First-principles data

Q: What does r2SCAN meta-GGA give for InGa3Al4As8 in R3m, #160?
A: The calculated band gap is 0.98 eV.

Task: estimate the mBJ result for Pb3SnSe4 in R-3m (-2% biaxial strain in the (0001) plane).
Answer: calculated band gap 0.32 eV

Q: What does r2SCAN+rVV10 give for BeCu2GeTe4 in I-42m (on the lattice of BeCu2SiTe4)?
A: The calculated band gap is 0.00 eV.

Task: estimate the HSE06 hybrid DFT result for SrNbNO2 in I4cm, #108 (under uniaxial strain of +1% in the [110] direction).
Answer: calculated band gap 2.70 eV
When unstrained SrNbNO2 (phase not stated) is measured, the band gap is 1.8 eV.

Q: What does DFT-LDA give for 4H-SiC?
A: The calculated band gap is 2.17 eV.
As measured, it has a band gap of 3.2 eV (4H, 298 K).

Q: What does r2SCAN meta-GGA give for MgBeSe2 in Pmc21, #26?
A: The calculated band gap is 3.51 eV.

Q: What does r2SCAN0 give for InSbS4 in P2/m (-1.5% uniaxial strain along [010])?
A: The calculated band gap is 1.96 eV.

Task: estimate the HSE06 hybrid DFT result for Ba3SnS4O in R3m, #160.
Answer: calculated band gap 3.33 eV

Task: estimate the evGW@r2SCAN result for In2BAs2Sb in Imm2, #44.
Answer: calculated band gap 0.72 eV

Q: What does HSE06 hybrid DFT give for Pt2Ni2CuRu3 in Fmmm, #69 ((001) in-plane biaxial strain of -1%)?
A: The calculated band gap is 0.00 eV.

Q: What does HSE06 hybrid DFT give for Ga5NP4 in R3m, #160?
A: The calculated band gap is 0.31 eV.

Task: estimate the optB86b-vdW result for MgY3N in Pm-3m, #221 ((001) in-plane biaxial strain of +1.5%).
Answer: calculated band gap 0.00 eV

Q: What does r2SCAN meta-GGA give for cubic KTaO3?
A: The calculated band gap is 2.58 eV.
In experiments on it, the band gap is 3.5 eV (n-type).

Q: What does r2SCAN+rVV10 give for CsAuO2 in C2/m, #12 (remark: doubtful: it relaxed to a cell whose proportions differ from the given one's by over 8%)?
A: The calculated band gap is 1.24 eV.

Task: estimate the WC result for CdSc2Ag in P4/mmm, #123 (same cell size and shape as CdY2Ag).
Answer: calculated band gap 0.00 eV

Q: What does r2SCAN meta-GGA give for AgPbAsO4 in P-1, #2?
A: The calculated band gap is 2.42 eV.